First-principles data

PBE gives B2 nickel monoaluminide an energy of formation of -0.7 eV/atom. Experiment gives it a formation enthalpy of -118.5 kJ/mol, or -0.6141 eV/atom (β).